Simulation summary

We ran EAM (force field) on Pd3Cu3Au2 (Cmmm) (-1% biaxial strain in the (001) plane) and found that its atomic volume is 14 Å³/atom.